crystal, space group, system, method, T_C from force-theorem J_ij [K]
Co6Zn, R-3, transition: Curie, "PBE force theorem, Monte Carlo", 1091